Computed values

* regular Ge-Si bond near the SiO₂/Ge(001) interface, 0.2 Å into the amorphous SiO2 from interface 2, at a site bonded to 2 Ge + 1 O + 1 Si: hybrid DFT (HSE06) (remark: one site in one model; one charge is only metastable; includes a wider rearrangement of the stack; the defect moves or rebonds away from this site; not converged with the cell's size; this method missed its lab check) thermodynamic transition level ε(+2/+1) relative to the Ge valence band maximum -0.10 eV, distance of the (+2/+1) trap level below EC of Ge 0.76 eV, (+2/+1) charge transition level above the a-SiO₂ VBM 3.66 eV, CTL (+2/+1) depth below the a-SiO₂ CBM 3.81 eV
* Cl (one atom) on suspended graphene containing a divacancy, at the transition state for passing through: r²SCAN+rVV10 (remark: bonds of the sheet break open) distance from the midplane of the sheet 0.56 angstrom, partial charge on Cl (Bader) 0.11 e, m_Cl within the PAW augmentation sphere 0.02 μ_B, d_min(guest Cl–sheet C) 1.73 angstrom, max. atomic displacement (sheet) 0.60 angstrom, energy penalty for distortion of the host sheet 2.66 eV
* hydroxylated (1̄11) surface of monoclinic ZrO₂ with 4.5 bridging OH groups per nm², P atom (bonded to 3 H, and to Zr of the surface) of intact adsorbed PH3, coverage 0.75 per nm²: PBEsol ΔSCF on r²SCAN+rVV10 geometries (remark: its lab check passed, but had no case like this) P 2p3/2 core-level binding energy (CLBE, from the surface's pre-adsorption vacuum level, aligned to one measured peak) 136.10 eV
* pristine AlN(101̄0), ordered monolayer of the thiol C11H25NS (R-SH → RS* + H*, R = 11-aminoundecyl, H* on a surface anion), 4.32 molecules per nm², 2 per cell: r²SCAN+rVV10 on rev-vdW-DF2 geometries (remark: not checked against measurements) monolayer formation energy per molecule from the uncoated substrate and the vapor (negative values favorable) -4.09 eV
* reaction Zr(CH3)2Cp2* + H* → Zr(CH3)Cp2* + CH4* on Si-terminated ZrSi2(021) (axes c < a < b): harmonic transition-state theory on rev-vdW-DF2 (remark: this method missed its lab check on barriers) base-10 logarithm of the per-site forward rate constant in s⁻¹ at 200 °C and unit coverages -0.8, base-10 logarithm of the per-site forward rate constant in s⁻¹ at 300 °C and unit coverages 1.6, base-10 logarithm of the per-site forward rate constant in s⁻¹ at 400 °C and unit coverages 3.2, log10 of the reverse rate constant in s⁻¹ at 300 °C, per site at unit coverages -4.0
* NaCl (common salt) (space group Fm3̄m): DFT (r2SCAN) unit cell dimension a 5.597 angstrom [experimental value: a = 5.63 Å (X-ray diffraction)]
* reaction Ru(cymene)(chd)* → Ru(cymene)* + chd* on Ru(0001) precovered with 5.7 CO per nm², 1.59 nm² cell, chd: 1,3-cyclohexadiene, cymene: p-cymene: rev-vdW-DF2 (remark: this method missed its lab check on clean surfaces' barriers; the barrier may be too high, as the path starts above the reactants' lowest state; the path may rise further; any barrier to entering the layer is left out; only an estimate, as no saddle converged) transition-state energy relative to the gas-phase reactant -0.51 eV
* Al₂SbAs (space group P4̄m2), Ni dopant on an Al site, an ordered alloy: r²SCAN+rVV10 distance between Ni and its nearest neighbor As in the 0 charge state 2.36 angstrom, off-center distance of the Ni dopant, charge state 0 0.21 angstrom, distance between Ni and its nearest neighbor As in the -1 charge state 2.37 angstrom, off-center distance of the Ni dopant, charge state -1 0.19 angstrom
* α-cristobalite SiO₂(101) with a single-silanol density of 4.9 nm⁻², band of the rock of CH3 bonded to N (mixed with the antisymmetric deformation of CH3 bonded to N; the highest in wavenumber of 3 such; one mode per cell) at the reacting site before the step O-Hf(C5H5)(NMe2)(OH)* + H2O → O-Hf(C5H5)(OH)2* + HNMe2 (earlier: HfCp(NMe2)3 binds at O-H and loses NMe2 as HNMe2, then H2O replaces the grafted group's NMe2 with OH, releasing HNMe2), 1.6 nm² cell: DFT-PBEsol (remark: such values missed their lab check in r2SCAN+rVV10) ν̃_harm 1226 cm⁻¹
* the gas-phase protolysis SnHCl + H2 → SnH2 + HCl: transition-state theory with Eckart tunneling on PBE0-D3(BJ)//ωB97X-D3(BJ) (remark: the same calculation in ωB97M-V missed its lab check on rates) log10 k at 100 °C (high-pressure limit, k in cm³ molecule⁻¹ s⁻¹) -26.1, log10 k at 200 °C (high-pressure limit, k in cm³ molecule⁻¹ s⁻¹) -22.6, log10 k at 300 °C (high-pressure limit, k in cm³ molecule⁻¹ s⁻¹) -20.6, log10 k at 400 °C (high-pressure limit, k in cm³ molecule⁻¹ s⁻¹) -19.2
* Co impurity at the coincidence interface of (111)-oriented Ir and (0001)-oriented Ti, one solute atom per 1.02 nm², matched at 16:13 surface cells, rotated by 13.9°, Ti strained by 2.7% and 2.7%: RPBE (remark: not checked against measurements; an idealized interface, with no sites tried inside the Ti; the interface's composition is only metastable; a lower structure may exist) minimum segregation energy over all sites, relative to a substitutional site in bulk Ir (negative if bound) -0.15 eV
* interstitial H in amorphous In-Ga-Zn oxide (In:Ga:Zn = 3:1:2), 168-atom sample no. 2, Fermi level at the conduction band minimum, against ½H2: HSE06 (relaxed in HSE06) (remark: a learned potential made the glass; the activation energy is too high, to judge by measurements) E_form,min + E_mig (long-range), charge +1 0.10 eV